Ta2CrIr in P4/mmm | HSE06 | DOS within ~0.2 eV of E_F: 0.542 states/eV per atom | average electron speed at the Fermi level: 4.250 10⁵ m/s
GaAs (gallium(III) arsenide), +1.2% uniaxial strain along [111] | N12-SX | computed direct gap E_g,dir: 1.275 eV | E_strained − E_unstrained: 2.570 meV per atom | σ (uniaxial, tension positive): 1.695 GPa [expt.: unstrained GaAs (sphalerite, F-43m): band gap = 1.42 eV (298 K)]
As1 B4 N2 P1 in R3m, +2.4% uniaxial strain along [11-20] | SevenNet-l3i5 (machine-learned potential) | cell volume per atom: 8.8 Å³ per atom
Sc4AlN5 in I4/m | PET-OMAD-S (machine-learned potential) | cell volume per atom: 10.6 Å³ per atom